- tetragonal lead titanate, Co(Ti) defect, chemical potentials referenced to the elemental phases: r2SCAN with HSE06 band edges (remark: not checked against measurements) defect formation energy with E_F halfway between the VBM and CBM 6.52 eV, favored charge state for the Fermi level at the gap center -1 e
- zincblende indium arsenide, S(As) defect, chemical potentials referenced to the elemental phases: HSE06 (remark: not checked against measurements) defect formation energy with E_F halfway between the VBM and CBM -0.85 eV, favored charge state for the Fermi level at the gap center 1 e, ΔE_f(q = +1) with the Fermi energy at the VBM -1.07 eV
- zinc-blende AlAs in F-43m, Rh on Al's site, with the pure elements as reservoirs: rev-vdW-DF2 with HSE06 band edges (remark: not checked against measurements) defect formation energy with E_F halfway between the VBM and CBM 2.28 eV, favored charge state for the Fermi level at the gap center 0.00 e
- ordered Ga0.125Al0.875N in #8, C(Al) defect, chemically ordered alloy, 4b position with a first shell of 4 N at a mean radius of 1.89 Å, each μ fixed at its elemental-phase value: r2SCAN with HSE06 band edges (remark: not checked against measurements) defect formation energy with E_F halfway between the VBM and CBM 6.95 eV, favored charge state for the Fermi level at the gap center 1 e
- GeAsSe in #52, Ni(i) defect, chemical potentials referenced to the elemental phases: HSE06 (remark: a lower state may be missing; a hybrid suits this metal reservoir poorly; not checked against measurements) defect formation energy with E_F halfway between the VBM and CBM 0.32 eV, favored charge state for the Fermi level at the gap center 1 e, ΔE_f(q = +2) with the Fermi energy at the VBM -1.03 eV, ΔE_f(q = +1) with the Fermi energy at the VBM -0.83 eV, ΔE_f(q = 0) with the Fermi energy at the VBM 0.65 eV
- inverse spinel zinc orthostannate in #91, Er(Zn) defect, at the 4c position, 4 × O at ⟨d⟩ = 1.99 Å, Δμ = 0 for every species exchanged, relative to its elemental phase: rev-vdW-DF2 with HSE06 band edges (remark: the guest's 4f shell is frozen; not checked against measurements) defect formation energy with E_F halfway between the VBM and CBM -5.05 eV, favored charge state for the Fermi level at the gap center 1 e
- ordered In0.125Al0.875N in #8, W(In) defect, ordered alloy, elemental reference states for all atomic chemical potentials: r2SCAN with HSE06 band edges (remark: not checked against measurements) defect formation energy with E_F halfway between the VBM and CBM 0.97 eV, favored charge state for the Fermi level at the gap center 2 e
- CaF2 in Fm-3m, W on Ca's site, with the pure elements as reservoirs: HSE06 (remark: a hybrid suits this metal reservoir poorly; not checked against measurements) defect formation energy with E_F halfway between the VBM and CBM 6.44 eV, favored charge state for the Fermi level at the gap center 2 e, ΔE_f(q = +4) with the Fermi energy at the VBM -7.96 eV, ΔE_f(q = +3) with the Fermi energy at the VBM -6.26 eV, ΔE_f(q = +2) with the Fermi energy at the VBM -3.00 eV, ΔE_f(q = +1) with the Fermi energy at the VBM 2.76 eV
- cubic boron nitride, W(B) defect, chemical potentials referenced to the elemental phases: HSE06 (remark: a hybrid suits this metal reservoir poorly; not checked against measurements) defect formation energy with E_F halfway between the VBM and CBM 11.65 eV, favored charge state for the Fermi level at the gap center 1 e, ΔE_f(q = +2) with the Fermi energy at the VBM 7.54 eV, ΔE_f(q = +1) with the Fermi energy at the VBM 8.76 eV, ΔE_f(q = 0) with the Fermi energy at the VBM 12.96 eV, ΔE_f(q = -1) with the Fermi energy at the VBM 18.60 eV
- cubic boron arsenide in #216, Mg(B) defect, chemical potentials referenced to the elemental phases: rev-vdW-DF2 with HSE06 band edges (remark: not checked against measurements) defect formation energy with E_F halfway between the VBM and CBM 2.49 eV, favored charge state for the Fermi level at the gap center -1 e
- Si2ON2 in Cmc21, Cl on O's site, with the pure elements as reservoirs: HSE06 (remark: not checked against measurements) defect formation energy with E_F halfway between the VBM and CBM 4.99 eV, favored charge state for the Fermi level at the gap center 1 e, ΔE_f(q = +1) with the Fermi energy at the VBM 1.69 eV, ΔE_f(q = -1) with the Fermi energy at the VBM 9.78 eV
- ordered In0.75Al0.25As in #215, H(i) defect, ordered alloy, elemental reference states for all atomic chemical potentials: HSE06 (remark: a lower state may be missing; not checked against measurements) defect formation energy with E_F halfway between the VBM and CBM 0.92 eV, favored charge state for the Fermi level at the gap center 1 e, ΔE_f(q = +1) with the Fermi energy at the VBM 0.41 eV, ΔE_f(q = -1) with the Fermi energy at the VBM 2.23 eV
- alpha-gallium oxide in #167, H(i) defect, chemical potentials referenced to the elemental phases: rev-vdW-DF2 with HSE06 band edges (remark: not checked against measurements) defect formation energy with E_F halfway between the VBM and CBM -0.15 eV, favored charge state for the Fermi level at the gap center 1 e
- HfZrO4 in P21, C on Zr's site, an ordered alloy, with the pure elements as reservoirs: HSE06 (remark: a hybrid suits this metal reservoir poorly; not checked against measurements) defect formation energy with E_F halfway between the VBM and CBM 8.89 eV, favored charge state for the Fermi level at the gap center 0.00 e, ΔE_f(q = +4) with the Fermi energy at the VBM 5.47 eV, ΔE_f(q = +2) with the Fermi energy at the VBM 6.97 eV, ΔE_f(q = 0) with the Fermi energy at the VBM 8.89 eV, ΔE_f(q = -2) with the Fermi energy at the VBM 17.43 eV
- rutile germanium dioxide, Cr(i) defect, chemical potentials referenced to the elemental phases: rev-vdW-DF2 with HSE06 band edges (remark: a lower state may be missing; an unsure finite-size correction; not checked against measurements) defect formation energy with E_F halfway between the VBM and CBM 0.55 eV, favored charge state for the Fermi level at the gap center 3 e
- zinc-blende GeSi in F-43m, W on Si's site, with the pure elements as reservoirs: r2SCAN with HSE06 band edges (remark: not checked against measurements) defect formation energy with E_F halfway between the VBM and CBM 3.60 eV, favored charge state for the Fermi level at the gap center 0.00 e